Computed values

At the r²SCAN on HSE06 geometries level, a complex of an O substitutional and an Al substitutional (O_C–Al_C) in carbon (Fd-3m) (charge -2, spin 1/2, about C1 symmetry, nucleus: C with 4 C at 1.53 to 1.55 Å, 2.33 Å from the atom with the most spin) (remark: in a test radical the isotropic part was over 25% off the all-electron value) shows an isotropic ¹³C hyperfine coupling a of 24.6 MHz and an axial ¹³C hyperfine coupling b (A∥ = a + 2b) of 2.02 MHz.
At the DD-r²SCAN level, Sn incorporated on the La sublattice (Sn_La) in hexagonal lanthanum(III) oxide (net spin 1 μB at charge -2 and 0 μB at charge -3) (remark: one charge is never the lowest (negative U); the same atoms are lower as another defect; the host also self-traps holes; such values missed their lab check) shows a vertical emission energy if radiative (hole capture at charge -3) of 3.82 eV and a vertical photoionization energy (hole release from charge -2) of 5.78 eV.
At the PBEsol ΔSCF on r²SCAN geometries level, a complex of Y incorporated on the Sn sublattice and Y incorporated on the Sn sublattice (Y_Sn–Y_Sn) in α-stannous oxide (charge 0, atom: Y with 5 O at 2.10 to 2.26 Å, part of the defect) (remark: such values missed their lab check, which had only other elements; less sure, as charge may have moved towards the hole) shows a core-level Y 3d binding-energy shift (relative to Y on Sn's site at charge +1) of -0.85 eV.
At the r²SCAN+rVV10//rev-vdW-DF2 level, the reaction SiH(CH3)3* → SiH(CH3)2* + CH3* on Mo(110) precovered with 5.3 Br per nm² (1.12 nm² cell) (remark: the same calculation in rev-vdW-DF2 missed its lab check on clean surfaces' barriers; the layer rearranges into a higher form than its reference, and a lower one may exist; only an estimate, as no saddle converged; it binds differently on the clean surface) shows an energy of the transition state less that on the clean surface, both relative to the gas of -0.01 eV.
According to r2SCAN, a Ga atom (neighbours O at 1.83, 1.90, 1.94, 1.99 and 2.05 Å; nearest metal Ga at 2.89 Å; 2.41 Å from the defect) at interstitial H (charge +1; as a hydroxyl; nearest metals Ga at 2.4 Å, Ga at 2.4 Å, Ga at 2.8 Å, Zn at 3.0 Å and Ga at 3.1 Å) in amorphous oxide with a metal composition of In:Ga:Zn = 1:4:1 (remark: not checked against measurements; a learned potential made the glass; without the cell's charged background, about 0.2 eV higher per unit of positive charge; with the core hole its sign may differ) has an initial-state Ga 1s binding-energy shift (relative to its element's mean in the defect-free film) of 0.19 eV and an initial-state Ga 1s binding-energy shift (relative to the same atom without the defect) of 0.44 eV.
According to PBEsol, the step along [1-10] on the (110) surface of Rh (Fm-3m) (unreconstructed, one layer high) (remark: the same calculation in r2SCAN+rVV10 missed its lab check; not converged with the slab's thickness or the k-mesh) has a step formation energy per length (extrapolated to an isolated step from terraces 5.7 to 13.2 Å wide) of -0.7 meV/Å.
At the HSE06 + one-dimensional multiphonon theory level, Y on Hf's site next to a vacancy of O in monoclinic HfO2 (P21/c) (on the O site with 3 Hf neighbours at a mean 2.08 Å, net spin 0 μB at charge +1 and 1 μB at charge 0, in a metastable form at charge 0) (remark: from an extrapolated curve; near or past the s-wave limit, so it only shows fast capture; such values missed their lab check badly, and real capture can be far faster) shows a direct multiphonon capture cross-section at 300 K (electron capture at charge +1) of 2e-14 cm², a direct multiphonon capture cross-section at 150 K (electron capture at charge +1) of 2.7e-14 cm², a direct multiphonon capture cross-section at 450 K (electron capture at charge +1) of 1.8e-14 cm², a direct multiphonon capture coefficient at 300 K (electron capture at charge +1) of 1.9e-07 cm³/s and an activation energy of the capture cross-section near 300 K (electron capture at charge +1) of -0.01 eV.
According to ωB97M-V/SMD//B3LYP-D4, the aqueous cleavage of the Si-O bond of Si(C(CH3)3)(OH)2-OSiH3 (a cluster model of a low-k film or a silane's monolayer) by acid hydrolysis with H3O⁺ (3 further explicit waters, etchant at 1 mol/L, associative path) (remark: this method missed its lab check; probably too high, as the hydronium must stay beside the bond) has a gas-phase electronic part of the Gibbs energy barrier at 25 °C of -9.8 kJ/mol, a continuum solvation part of the Gibbs energy barrier at 25 °C of 37.6 kJ/mol, a zero-point part of the Gibbs energy barrier at 25 °C of 12.9 kJ/mol, a thermal enthalpy part of the Gibbs energy barrier at 25 °C of -6.4 kJ/mol and an entropic (-TΔS) part of the Gibbs energy barrier at 25 °C of 68.6 kJ/mol.
According to HSE06, C on N's site next to a vacancy of N in β-Si3N4 (P63/m) (on the N site with 3 Si neighbours at a mean 1.73 Å and the N site with 3 Si neighbours at a mean 1.74 Å, net spin 0 μB at charge +2 and 1 μB at charge +1, in a metastable form at charge +1) (remark: one charge is never the lowest (negative U)) has a mass-weighted displacement ΔQ between the charge states (+2/+1) of 4.12 amu^½ Å and a largest displacement of an atom between the charge states (+2/+1) of 0.54 Å.
At the DD-r²SCAN level, a complex of a N interstitial and a Ge substitutional (N_i–Ge_Si) in c-elemental silicon (net spin 0 μB at charge +1 and 1 μB at charge 0) (remark: such values missed their lab check) shows a vertical emission energy if radiative (electron capture at charge +1) of 0.61 eV, a vertical photoionization energy (electron release from charge 0) of 0.89 eV, a vertical emission energy if radiative (hole capture at charge 0) of 0.26 eV and a vertical photoionization energy (hole release from charge +1) of 0.54 eV.
According to harmonic transition-state theory on rev-vdW-DF2, Ru(C2H4)F4(a) → RuF4(a) + C2H4(a), RuAl(110), Al/Ru termination (remark: this method missed its lab check on barriers; only an estimate, as no saddle converged) has a log10 of the forward rate constant in s⁻¹ (200 °C) of 6.9, a log10 of the forward rate constant in s⁻¹ (300 °C) of 8.1, a log10 of the forward rate constant in s⁻¹ (400 °C) of 8.9 and a log10 of the backward rate constant in s⁻¹ (300 °C, per site at unit coverages) of 3.5.
According to RPBE//rev-vdW-DF2, adsorbed AlH(CH3) on the Al-terminated (110) surface of Al3Ta at a preadsorbed Al coverage of 17.2 atoms nm⁻² (1.4 nm² cell) (remark: the same calculation in rev-vdW-DF2 missed its lab check on clean surfaces) has a formation energy (against Al(s) and CH4(g)) of 0.56 eV and a change in adsorption energy from the clean surface (positive if weaker) of 0.18 eV.
According to r²SCAN+rVV10, the reaction SiH2Cl* → SiH2* + Cl* (decomposition of an adsorbed fragment; the group's Cl moves to a surface Si atom that is three or more bonds from its site, and its Si atom bonds to a surface Si atom that is two bonds from its site) at the two atoms of one dimer (Si-SiH2Cl and Si-Cl) on otherwise clean Si(001)-(2×1) with one subsurface P atom directly below the reaction site (2.36 nm² cell) (remark: the reference surface relaxed to a lower form) has a zero-point correction to the activation barrier (from the start of the path) of -0.01 eV.
According to DD-RSH-CAM, interstitial W in Ga7AlAs8 (F-43m) (an ordered alloy) (remark: a lower state may be missing; this method missed its lab check on levels) has an emission width at 300 K (hole capture at charge 0) of 0.22 eV.
At the RPBE on r²SCAN geometries level, Ca diffusion via vacancies in pentatitanium trisilicide (P63/mcm) (on Ti's site, paired with a vacancy of Ti) (remark: the same calculation in r2SCAN missed its lab check; an upper bound) shows an activation energy of diffusion at a fixed vacancy concentration of 2.51 eV.
According to LAK on r²SCAN geometries, an In atom (bonded to 6 O; 2.49 Å from the defect) at an O vacancy (charge +2; the missing O was bonded to 2 In and 1 Ga; nearest metals Ga at 1.8 Å, In at 2.0 Å, In at 2.5 Å, In at 3.4 Å and Zn at 3.5 Å) in amorphous oxide with a metal composition of In:Ga:Zn = 3:1:1 (remark: such values missed their lab check, which had only other elements; a learned potential made the glass; includes a lasting rearrangement of the glass) has a quadrupole coupling C_Q of ¹¹⁵In of 170 MHz.